compound & case & method & remark & result \\
\hline
amorphous mixed oxide of indium, gallium and zinc in the atomic proportions 5:1:6 & O atom (bonded to 4 In at 2.07 to 2.32 Å), defect-free, quenched sample 3 & r²SCAN with semicore states & such values missed their lab check; a learned potential made the glass; the sign means little, as η is near 1 & ¹⁷O quadrupolar coupling constant C_Q -1.66 MHz \\
amorphous-phase InGaZnO$_{4}$ & O atom (bonded to 1 In, 1 Ga and 2 Zn at 1.87 to 2.38 Å), defect-free, quenched sample 7 & HSE06 on r²SCAN geometries & such values missed their lab check; a learned potential made the glass & ¹⁷O quadrupolar coupling constant C_Q 4.21 MHz \\
amorphous mixed oxide of indium, gallium and zinc in the atomic proportions 4:1:1 & O atom (bonded to 1 In, 1 Ga and 1 Zn; to 3 In and 1 Ga without the defect; 2.33 Å from the defect) at an O vacancy holding one H (charge -1; as H on metal; the missing O was bonded to 3 In and 1 Ga; nearest metals In at 1.6 Å, In at 1.7 Å, In at 2.5 Å, In at 3.3 Å and In at 3.4 Å) & r2SCAN & such values missed their lab check; a learned potential made the glass; it may ionize in a larger cell; metals trap two of the electrons, and in HSE06 such forms are almost never as stable as charge +1 & ¹⁷O quadrupolar coupling constant C_Q 2.89 MHz; η (EFG) 0.29 \\
amorphous mixed oxide of indium, gallium and zinc in the atomic proportions 2:1:2 & O atom (bonded to 1 In, 1 Ga and 1 Zn; 2.47 Å from the defect) at an O vacancy (charge 0; the missing O was bonded to 2 In and 2 Zn; nearest metals Zn at 1.8 Å, In at 1.9 Å, Zn at 2.2 Å, In at 2.5 Å and In at 2.9 Å) & LAK on r²SCAN geometries & such values missed their lab check; a learned potential made the glass; it may ionize in a larger cell & ¹⁷O quadrupolar coupling constant C_Q -2.38 MHz \\
amorphous In-Zn mixed oxide with a molar In-to-Zn ratio of 1:3 & O atom (bonded to 4 Zn at 1.92 to 2.01 Å), defect-free, quenched sample 1 & r2SCAN & such values missed their lab check; a learned potential made the glass & ¹⁷O quadrupolar coupling constant C_Q 1.59 MHz; η (EFG) 0.62 \\
amorphous mixed oxide of indium, gallium and zinc in the atomic proportions 5:1:3 & O atom (neighbours Ga at 1.83 Å (which has 5 O), In at 2.10 Å (5 O), In at 2.16 Å (4 O); 3.34 Å from the defect) at an O vacancy (charge 0; the missing O was bonded to 3 In and 1 Zn; nearest metals In at 1.7 Å, In at 1.8 Å, In at 2.7 Å, Zn at 2.7 Å and In at 3.6 Å) & r2SCAN & such values missed their lab check; a learned potential made the glass; the sign means little, as η is near 1 & ¹⁷O quadrupolar coupling constant C_Q 4.33 MHz; η (EFG) 0.85 \\
amorphous mixed oxide of indium, gallium and zinc in the atomic proportions 2:2:1 & O atom (bonded to 1 In, 1 Ga and 2 Zn at 1.87 to 2.27 Å), defect-free, quenched sample 6 & HSE06 on r²SCAN geometries & such values missed their lab check; a learned potential made the glass & ¹⁷O quadrupolar coupling constant C_Q -3.77 MHz \\
amorphous In-Ga mixed oxide with a molar In-to-Ga ratio of 1:5 & O atom (bonded to 3 Ga at 1.82 to 2.32 Å), defect-free, quenched sample 2 & LAK on r²SCAN geometries & such values missed their lab check; a learned potential made the glass & ¹⁷O quadrupolar coupling constant C_Q 4.71 MHz \\